Calculated properties

trigonal AlBN₂ [P3m1], under biaxial strain of +1% in the (0001) plane, other dimensions fixed
functional: HSEsol
calculated band gap: 5.5 eV